According to MACE-MPA-0 (machine-learned potential), NbNiSi (100) (space group #129) (7.1 Å film) has a surface energy per unit area of 2.54 J/m².

At the DFT-HSE06 level, PtPdZn$_4$ (100) (space group #12) (4.1 Å film) (remark: doubtful: it includes the strain energy of another functional's geometry) shows a surface energy per unit area of 0.99 J/m².

At the DFT (LDA) level, MoMn2Al (space group Fm-3m) (remark: doubtful) shows a magnetic moment per atom of 1.23 Bohr magnetons per atom.

According to HISS, a (100) surface slab of Rb$_2$AuCuTe$_2$ (about 8 Å thick (on the ordered crystal's own axes), with Tl for the outermost Rb) has a computed energy gap of 1.13 eV.

According to DFT-HSE06, YSc$_2$In$_3$N$_6$ (space group #47) has a computed largest eigenvalue gap in the neighborhood of the Fermi level of 1.202 eV and a computed E$_{LUMO}$ − E$_{HOMO}$ of 1.202 eV.

At the DFT-PBEsol level, Cd$_{Hg}$ (site 2 of 2) in Hg$_2$Zn$_3$Se$_4$Te (space group #8) (1 in 6) shows a substitution energy E$_{sub}$ of -0.72 eV.

According to DFT-HSE06, a (001) surface slab of RaCrS$_2$ (about 9 Å thick (on the ordered crystal's own axes)) has a highest spin moment of any atom of 3.406 Bohr magnetons.

According to N12, a neutral O vacancy (next to 4 Cu) in Cu5ZnO8 (space group F-43m) (28-atom cell, from the pure elements) (remark: doubtful: it includes the strain energy of another functional's geometry) has an energy of formation of 0.15 eV.

At the DFT-r2SCAN level, DyAl$_2$Si$_2$ (space group #164) (remark: not the ground state) shows a magnetic moment per atom of 0.92 Bohr magnetons per atom.

According to DFT-r2SCAN, LaHfRh$_2$ (space group #123) has an atomic volume of 19.8 Å³ per atom.

According to r2SCAN+D3(BJ), the (001) surface of Sc6Ag5Sn (space group Immm) (14.4 Å film) has a surface energy per unit area of 1.54 J/m².

According to DFT-PBEsol, KAlSe2 (space group C2/c) has a Voigt–Reuss–Hill shear modulus of 8.25 GPa, an E$_{VRH}$ of 21.27 GPa, a VRH Poisson's ratio of 0.289, a longitudinal wave speed c$_L$ in a polycrystal of 2.947 km s⁻¹, a transverse wave speed c$_T$ in a polycrystalline solid of 1.606 km s⁻¹ and a θ$_D$^el of 173.5 K.

According to OFR2, neutral V$_{Rh}$ (site 1 of 3) in Mo$_3$Rh$_5$ (space group #38) (32-atom cell) has an electronic density of states near the Fermi level (within about 0.4 eV) of 0.842 states/eV per atom.

According to TASK, In substituting for Pt in L10 CoPt (space group P4/mmm) (25% In) has an electronic density of states near the Fermi level (within about 0.4 eV) of 0.920 states/eV per atom, a DOS spin polarization near E$_F$ of -77.00 %, a net μ$_{spin}$ per cell of 8.803 Bohr magnetons and a highest spin moment of any atom of 2.106 Bohr magnetons.

According to DFT-r2SCAN, Hg$_{Na}$ in KNa$_2$VO$_4$ (space group #121) (1 in 8) has a substitution energy E$_{sub}$ of 3.79 eV.

According to DFT-HSE06, Ca$_3$Ag$_2$Zn (100) (space group #65) (12.8 Å film) (remark: doubtful: it includes the strain energy of another functional's geometry) has a surface energy per unit area of 0.59 J/m².

According to DFT-HSE06, Ga$_2$Al$_2$P$_3$Sb (space group #5) has a computed largest eigenvalue gap in the neighborhood of the Fermi level of 1.754 eV and a computed E$_{LUMO}$ − E$_{HOMO}$ of 1.754 eV.

At the r2SCAN+rVV10 level, neutral V$_{Hf}$ (15-fold site) in Hf$_5$IrNi$_2$ (space group #69) (32-atom cell, from the pure elements) shows an energy of formation of 2.90 eV.

According to DFT (LDA), Bi$_{Ta}$ in trirutile-type nickel tantalate (1 in 8) has a net μ$_{spin}$ per cell of 8 Bohr magnetons and a highest spin moment of any atom of 1.511 Bohr magnetons.

According to DFT-HSE06, Ti$_5$Si (100) (space group #65) (3.9 Å film) has an electronic density of states near the Fermi level (within about 0.2 eV) of 0.742 states/eV per atom.

At the DFT-HSE06 level, Al$_{Co}$ in Zr$_5$CoPb$_3$ (space group #193) (1 in 4) shows an electronic density of states near the Fermi level (within about 0.4 eV) of 0.641 states/eV per atom.

At the DFT (LDA) level, LuCuSrSe$_3$ (space group #63) (remark: doubtful: it includes the strain energy of another functional's geometry) shows an E$_{form}$ of -1.55 eV per atom.

According to DFT-r2SCAN, La$_{Ca}$ in Ca$_2$Pt$_7$GaSi$_3$ (space group #119) (1 in 4) has a cell length a of 4.044 angstrom, a unit-cell parameter c of 27.64 angstrom, an average bond length at the dopant site (14 nearest neighbors) of 3.162 angstrom and a relative variation of the volume per atom of 1.353 %.

At the BEEF-vdW level, Al substituting for Ni in Ti2NiB2 (space group P4/mbm) (1 in 8) shows an electronic density of states near the Fermi level (within about 0.4 eV) of 0.596 states/eV per atom.